Mn7SiO12 (I41/acd)
functional: RPBE
remark: in the listed cell's axes, as a mean over any domains of the calculated Fdd2 structure
second-order elastic constant C11: 225 GPa
second-order elastic constant C12: 104 GPa
second-order elastic constant C13: 109 GPa
second-order elastic constant C33: 261 GPa
second-order elastic constant C44: 70.1 GPa
second-order elastic constant C66: 49.2 GPa